{"compound": "monoclinic ZrO2", "space_group": "P21/c", "system": "C on O's site next to Ca on Zr's site, in its lowest form at each charge", "method": "HSE06", "remark": "not checked against measurements", "change in charged-state formation energy at EF = VBM, q = +4, hydrostatic ΔV/V = -1.5% [meV]": 298, "change in charged-state formation energy at EF = VBM, q = +4, hydrostatic ΔV/V = +1.5% [meV]": -359, "ΔE_form (-2% biaxial strain, (001) plane, q = +4, EF at VBM) [meV]": 108, "ΔE_form (+2% biaxial strain, (001) plane, q = +4, EF at VBM) [meV]": -502, "strain-induced shift in formation energy for charge state q = +4 with EF at the valence band maximum, uniaxial stress along [100], ε = -1% [meV]": 71, "strain-induced shift in formation energy for charge state q = +4 with EF at the valence band maximum, uniaxial stress along [100], ε = +1% [meV]": -92}
{"compound": "zinc telluride (ZnTe)", "space_group": "#216", "system": "Cl dopant on a Te site neighboring a H interstitial, lowest-energy configuration for each charge state", "method": "HSE06", "remark": "the pair may not be bound; not checked against measurements", "change in charged-state formation energy at EF = VBM, q = +2, hydrostatic ΔV/V = -1.5% [meV]": 134, "change in charged-state formation energy at EF = VBM, q = +2, hydrostatic ΔV/V = +1.5% [meV]": -141, "E_f(ε) − E_f(0) for charge state q = +2 with EF at the VBM, biaxial strain ε = -2% in the (001) plane, most favorable orientation [meV]": 258, "E_f(ε) − E_f(0) for charge state q = +2 with EF at the VBM, biaxial strain ε = +2% in the (001) plane, most favorable orientation [meV]": -9, "change in defect formation energy at -1% strain under uniaxial stress along [110] for charge state +2, most favorable orientation, Fermi level at the VBM [meV]": 128, "change in defect formation energy at +1% strain under uniaxial stress along [110] for charge state +2, most favorable orientation, Fermi level at the VBM [meV]": -7}
{"compound": "zincblende zinc selenide", "space_group": "#216", "system": "P dopant on a Se site, total magnetic moment 0 μB for q = +1 and 1 μB for q = 0", "method": "HISS", "remark": "one vibration describes it poorly; from an extrapolated curve; such values missed their lab check", "Huang–Rhys S of the final charge state +1 after a vertical transition at the geometry of charge state 0": 36}
{"compound": "carbon (C)", "space_group": "#227", "system": "Al at a substitutional site neighboring a H interstitial, total magnetic moment 0 μB for q = 0 and 1 μB for q = -1", "method": "r²SCAN", "remark": "the pair isn't bound at some charges; such values missed their lab check", "Franck–Condon shift dFC in charge state 0, from the geometry of charge state -1 [eV]": 1.63}
{"compound": "melt-quenched amorphous InGaZnO4 (quench rate 3 K/ps)", "system": "O atom (bonded to 1 In and 3 Zn; 3.18 Å from the defect) at interstitial H (charge +1; as a hydroxyl; nearest metals Zn at 2.3 Å, Zn at 2.4 Å, Zn at 2.5 Å, Ga at 2.6 Å and In at 2.9 Å)", "method": "r²SCAN", "remark": "such values missed their lab check; a learned potential made the glass; includes a lasting rearrangement of the glass", "¹⁷O quadrupole coupling constant (C_Q) [MHz]": -2.94, "asymmetry parameter η of the electric field gradient tensor": 0.15}
{"compound": "baddeleyite-type hafnium oxide", "system": "vanadium dopant on a Hf site, charge -2, spin 3/2, about C1 symmetry, nucleus: Hf with 7 O at 2.01 to 2.27 Å, 3.11 Å from the atom with the most spin", "method": "r2SCAN on HSE06 geometries", "remark": "hardly checked against measurements for such a metal; the isotropic part lacks core polarization", "Hf-177 isotropic HFCC [MHz]": 3.38, "dipolar ¹⁷⁷Hf hyperfine coupling constant T (A∥ = a_iso + 2T) [MHz]": 0.11}
{"compound": "amorphous In-Ga-Zn oxide (In:Ga:Zn = 10:1:1)", "system": "O atom (bonded to 4 In; 2.75 Å from the defect) at an O vacancy (charge 0; the missing O was bonded to 4 In; nearest metals In at 1.8 Å, In at 2.0 Å, In at 2.4 Å, In at 2.7 Å and In at 3.9 Å)", "method": "r²SCAN", "remark": "not checked against measurements; a learned potential made the glass; with the core hole its sign may differ", "O 1s XPS binding energy shift (initial-state approximation) referenced to the mean of all O sites in the defect-free film [eV]": 0.29, "initial-state ΔBE(O 1s) vs. the same atom without the defect [eV]": 0.11}
{"compound": "diffusion of the interstitial N along the Σ3 (112)[1-10] symmetric tilt grain boundary in CsCl-type RhAl", "method": "r²SCAN", "remark": "not checked against measurements", "ΔE_seg (reference: same defect in bulk RhAl, negative = segregation favored) [eV]": -2.07}
{"compound": "the reaction IrH(CO)4* → Ir(CO)4* + H* on Ir(111) precovered with 5.8 NH per nm²", "system": "1.03 nm² cell", "method": "rev-vdW-DF2", "remark": "this method missed its lab check on clean surfaces' barriers; the layer rearranges into a higher form than its reference, and a lower one may exist", "transition-state energy referenced to the vapor-phase reactant [eV]": -2.60}
{"compound": "GeH3-SiH3 + H2SO5 reaction in water (Ge–Si bond oxidation, cluster model of SiGe)", "system": "one-step oxidation mechanism, with 3 additional explicit waters, etchant as a preformed complex at 1 M", "method": "PBE0-D3(BJ)/SMD//B3LYP-D4", "remark": "this method missed its lab check; ωB97M-V's barriers for Ge and SiGe are far above those from measured etch rates", "maximum Gibbs energy rise from the reactants or any minimum to a later transition state at 25 °C [kJ mol⁻¹]": 114.9, "log10 of the Eyring rate constant per bond (s⁻¹) at 25 °C and 1 M preassociated etchant": -7.3}
{"compound": "a-GaZnO (Ga:Zn = 2:1)", "system": "O atom (bonded to 3 Ga; 2.95 Å from the defect) at interstitial H (charge +1; as a hydroxyl; nearest metals Ga at 2.5 Å, Ga at 2.6 Å, Ga at 2.7 Å, Zn at 2.9 Å and Ga at 2.9 Å)", "method": "r²SCAN", "remark": "such values missed their lab check; a learned potential made the glass; includes a lasting rearrangement of the glass", "¹⁷O quadrupole coupling constant (C_Q) [MHz]": 6.03, "asymmetry parameter η of the electric field gradient tensor": 0.43}
{"compound": "gas-phase ion-pair formation e⁻ + Hf(allyl)(NMe2)3 → Hf(allyl)(NMe2)2⁺ + NMe2⁻ + e⁻", "method": "B2GP-PLYP-D3(BJ)//ωB97X-D3(BJ)", "remark": "not checked against measurements", "thermochemical reaction threshold ΔE(0 K) [eV]": 8.50}
{"compound": "a-InGaZnO (In:Ga:Zn = 3:2:1)", "system": "In atom (bonded to 6 O; 3.71 Å from the defect) at interstitial H (charge -1; as H on metal; nearest metals Ga at 1.6 Å, Ga at 2.9 Å, In at 3.0 Å, Zn at 3.5 Å and Ga at 3.5 Å)", "method": "HSE06 on r2SCAN geometries", "remark": "such values missed their lab check, which had only other elements; a learned potential made the glass; usually not the lowest form at this charge", "indium-115 quadrupolar coupling C_Q [MHz]": 199}
{"compound": "molybdenum (Mo)", "space_group": "#229", "system": "cleavage along a (100) plane doped with Bi at Mo sites, Γ_Bi = 2.52 nm⁻² (1 per 4 primitive 2D cells), cell charge q = 0, cleaved between atomic planes spaced by 1.58 Å", "method": "r2SCAN+rVV10 on r2SCAN geometries", "remark": "not checked against measurements; r2SCAN probably overstates the clean faces' magnetism", "change in work of separation per Bi solute atom vs. the undoped crystal, without surface relaxation [eV]": -3.98, "ideal cleavage strength (rigid separation, estimated at the opening where the r2SCAN stress peaks) [GPa]": 35.4, "relative shift of the maximum traction from the pure-crystal value, estimated at the opening of maximum traction in r2SCAN [%]": -20.5}
{"compound": "amorphous Ga-Zn oxide (Ga:Zn = 1:1)", "system": "Ga atom (with a share of the trapped electrons; neighbours O at 1.94, 1.95, 2.03 and 2.05 Å; nearest metal Ga at 2.47 Å; 2.64 Å from the defect) at interstitial H (charge -1; as a hydroxyl; nearest metals Zn at 2.4 Å, Zn at 2.5 Å, Ga at 2.6 Å, Zn at 2.7 Å and Ga at 2.9 Å)", "method": "r²SCAN", "remark": "such values missed their lab check; a learned potential made the glass; metals trap two of the electrons", "⁷¹Ga quadrupolar coupling constant C_Q [MHz]": -27.2, "asymmetry parameter η of the electric field gradient tensor": 0.64}
{"compound": "a-SiO2 bearing 4.1 Si–CH3 groups per nm²", "system": "one impact of a neutral 25 eV H atom, along the normal, aimed 0.1 Å from the highest Si atom, closest distance of the line 1.28 Å to H 1.7 Å above the top and 1.40 Å to C 0.8 Å above the top, with the slab at 0 K, depths taken from the host's highest atom, positive beneath, negative above", "method": "r2SCAN molecular dynamics", "remark": "the pseudopotentials make the closest collision's repulsion too low; one trajectory, not a mean; a learned potential made the glass", "net potential-energy increase ΔEp after 0.1 fs [eV]": -0.01, "net potential-energy increase ΔEp after 1 fs [eV]": -0.01, "net potential-energy increase ΔEp after 2 fs [eV]": 0.04, "net potential-energy increase ΔEp after 2.9 fs [eV]": 0.27, "net potential-energy increase ΔEp after 3.8 fs [eV]": 0.88, "net potential-energy increase ΔEp after 4.7 fs [eV]": 1.69}
{"compound": "gaseous Rh(SiH2Cl)(CO)4", "method": "ωB97X-D3(BJ)", "permanent dipole moment [D]": 2.41}
{"compound": "TaN", "space_group": "Fm-3m", "system": "free-standing 0.74 nm diameter [100] nanowire, 18 atoms per repeat, as Ta9N9", "method": "PBEsol + non-self-consistent spin-orbit coupling on rescaled r2SCAN geometries", "Fermi-level DOS per atom [states/(eV atom)]": 0.232}
{"compound": "β-silicon nitride", "system": "Ge dopant on a Si site neighboring a Ge dopant on a Si site, spin magnetic moments of 1 and 0 μB in charge states -1 and -2, respectively, metastable in charge state -1", "method": "HSE06", "remark": "it has rearranged away from the named sites; one charge is never the lowest (negative U)", "mass-weighted structural difference ΔQ = (Σ mi ΔR_i²)^½ between charge states -1 and -2 [amu^½ Å]": 4.27, "ΔR_max between charge states -1 and -2 [Å]": 0.48}
{"compound": "ZB gallium arsenide", "system": "As antisite on the Ga site neighboring a Ga antisite on the As site, charge -1, spin 1/2, about C3v symmetry, nucleus: Ga with 4 As at 2.45 to 2.46 Å, 6.11 Å from the atom with the most spin, mean of 6 alike", "method": "HSE06", "remark": "this charge is never the stable one; the isotropic part lacks core polarization", "smallest-magnitude principal value of the ⁶⁹Ga hyperfine tensor [MHz]": 64.7, "⁶⁹Ga principal hyperfine coupling constant (second largest in magnitude) [MHz]": 65.2, "largest-magnitude principal value of the ⁶⁹Ga hyperfine tensor [MHz]": 69.8}
{"compound": "AlN(10-10) passivated with one NH2 group per top-layer Al and one H atom per top-layer N", "system": "reaction N-H* + Ti(OiPr)4 → N-Ti(OiPr)3* + iPrOH (first ligand exchange), simulation cell of area 0.93 nm²", "method": "HSE06-D3(BJ)//r2SCAN+rVV10", "remark": "r2SCAN+rVV10 missed its lab check on barriers; crowded by its periodic images", "activation energy from the adsorbed state [eV]": 0.74, "TS energy relative to isolated reactants [eV]": -0.56, "E(TS) − E(adsorbed products) [eV]": 0.16}
{"compound": "CuAu-I ordered In0.5Ga0.5As", "space_group": "#115", "system": "Si dopant on an In site neighboring a H interstitial, In and Ga in alternate (001) planes (the real alloy is mostly random), charge 0, Cs symmetry, local vibrational mode: the 3rd highest of 5, a bend or wag of H across its bond to Si", "method": "r²SCAN", "kinetic energy distribution (KED) fraction for the H atom in the defect": 0.98, "angle of the mode eigenvector to the crystallographic c axis at the defect's hydrogen atom [deg]": 90}
{"compound": "the reactant complex of the gas-phase ligand exchange Cu(acac)2 + Al(CH3)3 → Cu(acac)(CH3) + Al(acac)(CH3)2", "system": "doublet; acac: acetylacetonate", "method": "PW6B95-D3(BJ)//ωB97X-D3(BJ)", "remark": "not checked against measurements", "enthalpy relative to the separated reactants at 298 K [kJ mol⁻¹]": -92.6}
{"compound": "O vacancy with added H and OH near the interface of GeO2 on Ge(001)", "system": "in the amorphous GeO2, 0.4 Å away from interface 1", "method": "HSE06", "remark": "one site in one model", "net spin moment of the cell at charge 0 [μB]": 0.00}